Task: estimate the RPBE//rev-vdW-DF2 result for the reaction TiCp2* + H* → Ti(Cp)* + CpH* on Si/Ti-terminated C54-TiSi2(131) (axes a < b < c) (remark: this method puts whole depositions too far uphill; an adsorbate's ring lies on the surface, and has nearly left its metal).
Answer: reaction energy with each species adsorbed separately 0.41 eV